Computed values

DFT-r2SCAN predicts that a (11-20) slab of NiAs-type chromium antimonide (film 8.0 angstroms in thickness) has a net magnetic moment μ of 1.6 Bohr magnetons per atom.
DFT-PBEsol gives the (010) surface of Li2MnO2F in Cc (13.1 Å film) a net magnetic moment μ of 0.7 Bohr magnetons per atom.
DFT (LDA) predicts that a sheet of Zr2V2S3Se5 has a net magnetic moment μ of 0.1 Bohr magnetons per atom.
DFT-PBEsol gives a (0001) slab of rhombohedral ferric oxide in R-3c (film 4.4 angstroms in thickness) (remark: doubtful) a net magnetic moment μ of 0.3 Bohr magnetons per atom.
DFT-PBE predicts that a (10-10) slab of hcp cobalt in P6<sub>3</sub>/mmc (film 10.8 angstroms in thickness) has a net magnetic moment μ of 1.7 Bohr magnetons per atom.
DFT (LDA) gives a sheet of 2H-VS2 in P63/mmc (3 layers) a net magnetic moment μ of 0.2 Bohr magnetons per atom.
DFT-PBEsol gives monoclinic TiV<sub>3</sub>CoPd<sub>3</sub>Si<sub>4</sub> in Pm a net magnetic moment μ of 0.1 Bohr magnetons per atom.
AM05 gives a (100) slab of tetragonal iron(II) tantalate in P4<sub>2</sub>/mnm (film 4.8 angstroms in thickness) a net magnetic moment μ of 0.4 Bohr magnetons per atom.
DFT-r2SCAN predicts that the (111) surface of L12 TiCo3 in Pm-3m (8.2 Å film) (remark: doubtful) has a net magnetic moment μ of 0.8 Bohr magnetons per atom.
DFT-PBEsol predicts that a (110) slab of orthorhombic Fe<sub>2</sub>PtNi in Pmmm (film 8.5 angstroms in thickness) has a net magnetic moment μ of 1.7 Bohr magnetons per atom.
DFT-PBEsol gives a (11-20) slab of rhombohedral CoPt in R-3m (film 9.3 angstroms in thickness) a net magnetic moment μ of 1.1 Bohr magnetons per atom.
DFT-PBE predicts that a (111) film of Fe (about 12 Å thick) has a net magnetic moment μ of 2.2 Bohr magnetons per atom.
SCAN predicts that tetragonal CsMn<sub>2</sub>P<sub>2</sub> in I4/mmm has a net magnetic moment μ of 0.9 Bohr magnetons per atom.
DFT-PBE predicts that a (101) slab of tetragonal EuCo<sub>2</sub>Si<sub>2</sub> in I4/mmm (film 7.3 angstroms in thickness) has a net magnetic moment μ of 1.4 Bohr magnetons per atom.
DFT-PBE gives the (111) surface of L12 MnZn3 in Pm-3m (4.4 Å film) (remark: not the ground state) a net magnetic moment μ of 0.8 Bohr magnetons per atom.
DFT-PBEsol gives a (110) slab of fcc nickel (film 3.7 angstroms in thickness) a net magnetic moment μ of 0.8 Bohr magnetons per atom.
DFT-PBE gives NiO in Fm-3m (remark: not the ground state) a net magnetic moment μ of 0.9 Bohr magnetons per atom.
DFT-PBE predicts that a (11-20) slab of hexagonal RhCo in P-6m2 (film 6.6 angstroms in thickness) has a net magnetic moment μ of 1.4 Bohr magnetons per atom.
DFT-PBE gives IrSnO4 in Cmmm a net magnetic moment μ of 0.1 Bohr magnetons per atom.
DFT-r2SCAN predicts that Mg2Pr in I41/amd has a net magnetic moment μ of 0.8 Bohr magnetons per atom.
rev-vdW-DF2 gives a (110) slab of tetragonal V<sub>2</sub>MnCo in P4/mmm (film 8.1 angstroms in thickness) a net magnetic moment μ of 0.1 Bohr magnetons per atom.
DFT-PBE gives a two-dimensional crystal of chromium oxybromide a net magnetic moment μ of 1.0 Bohr magnetons per atom.
DFT-PBEsol predicts that a (110) slab of cubic MnZn in Pm-3m (film 4.2 angstroms in thickness) has a net magnetic moment μ of 1.6 Bohr magnetons per atom.
DFT (LDA) predicts that cubic VPtSi in F-43m has a net magnetic moment μ of 0.3 Bohr magnetons per atom.